{"compound": "BaIn2Te2Se2", "space_group": "Cccm", "method": "r2SCAN+rVV10", "Ba 5p PDOS per atom integrated over occupied states": 6.0, "Ba 5p-band center vs. VBM (occupied states) [eV]": -12.61, "In 5s PDOS per atom integrated over occupied states": 1.1, "In 5s-band center vs. VBM (occupied states) [eV]": -5.39, "In 5p PDOS per atom integrated over occupied states": 1.7, "Te 5s PDOS per atom integrated over occupied states": 1.8}
{"compound": "Y4Co7Si6", "space_group": "Im-3m", "method": "r2SCAN", "Y 4d PDOS per atom integrated over occupied states": 2.3, "Y 4d-band center vs. E_F (occupied states) [eV]": -2.67, "Co 3d PDOS per atom integrated over occupied states": 8.0, "Co 3d-band center vs. E_F (occupied states) [eV]": -1.57, "Si 3p PDOS per atom integrated over occupied states": 3.0, "Si 3p-band center vs. E_F (occupied states) [eV]": -3.21}
{"compound": "Mg8NiIn2", "space_group": "Immm", "method": "r2SCAN", "Ni 3d PDOS per atom integrated over occupied states": 9.2, "Ni 3d-band center vs. E_F (occupied states) [eV]": -1.63, "In 5s PDOS per atom integrated over occupied states": 1.7, "In 5s-band center vs. E_F (occupied states) [eV]": -5.82, "In 5p PDOS per atom integrated over occupied states": 3.8, "In 5p-band center vs. E_F (occupied states) [eV]": -2.47}
{"compound": "La2Cu7Zn3", "space_group": "P2/m", "method": "r2SCAN", "La 5d PDOS per atom integrated over occupied states": 2.7, "La 5d-band center vs. E_F (occupied states) [eV]": -2.30, "La 4f PDOS per atom integrated over occupied states": 0.2, "La 4f-band center vs. E_F (occupied states) [eV]": -2.22, "Cu 3d PDOS per atom integrated over occupied states": 9.8, "Cu 3d-band center vs. E_F (occupied states) [eV]": -3.08}